DFT results

| formula | space group | case | functional | remark | EA [eV] |
|---|---|---|---|---|---|
| Sr3SSe2 | P-3m1, No. 164 | (11-20) slab, 8.7 Å film | r²SCAN+D3(BJ)-ATM | - | 1.80 |
| K2RbP | Fm-3m, No. 225 | (1 1 0) slab, 8.4 Å film | DFT-PBEsol | - | 2.45 |
| Ga6Te5Se | - | two-dimensional crystal | DFT-PBEsol | doubtful | 3.62 |
| AgV2O6 | P-1, No. 2 | (1 0 0) slab, 10.4 Å film | DFT-HSE06 | doubtful | 6.20 |
| Ga4Se3Te3 | Cm, No. 8 | (0 1 0) slab, 8.1 Å film | DFT-PBEsol | - | 4.06 |
| ZrPbF6 | - | (110) slab, about 9 Å thick, with H for the outermost F | DFT-r2SCAN | - | 2.91 |
| BaZnP | C2/m | (100) surface, 11.4 Å film | DFT-PBEsol | - | 3.08 |
| HfSrP2 | R3m, No. 160 | (11-20) slab, 11.5 Å film | r²SCAN+SOC | - | 3.25 |